Computed values

formula & case & theory & remark & result \\
\hline
wurtzite ZnO with Be on 50% of the cation sites & stress-free, one quasi-random Zn24Be24O48 cell, single domain & r²SCAN & not checked against measurements; functionals disagree widely & piezoelectric constant e33 0.53 C/m² \\
wz-Al$_{0.67}$Sc$_{0.33}$N with a cation-site Ga concentration of 8.33% & (0001) film, biaxial strain ε = +2%, one Al$_{28}$Sc$_{16}$Ga$_{4}$N$_{48}$ quasirandom cell, no domain walls & r²SCAN+rVV10 & not checked against measurements & piezoelectric constant e33 3.22 C/m²; piezoelectric constant e31 -0.70 C/m²; piezoelectric constant e15 -0.12 C/m²; piezoelectric constant e31,f of a clamped film -3.19 C/m² \\
wurtzite ZnO with Li on 4.17% of the cation sites and Ga on 4.17% of the cation sites & stress-free, one quasi-random Zn44Li2Ga2O48 cell, single domain & HSE & not checked against measurements & piezoelectric constant e33 1.15 C/m²; piezoelectric constant e31 -0.56 C/m²; piezoelectric constant e15 -0.42 C/m²; piezoelectric constant e31,f of a clamped film -1.10 C/m² \\
polar orthorhombic (Pca21) ZrO2 with Y on 12.5% of the cation sites and F on 6.25% of the anion sites & stress-free, one quasi-random Zr28Y4O60F4 cell, single domain, axis 1 the long one and 3 along the polarization as counted from fluorite & GGA-PBEsol & not checked against measurements & piezoelectric constant e33 -1.26 C/m²; piezoelectric constant e31 -1.22 C/m²; piezoelectric constant e32 -1.40 C/m²; piezoelectric constant e15 -0.18 C/m²; piezoelectric constant e24 0.68 C/m² \\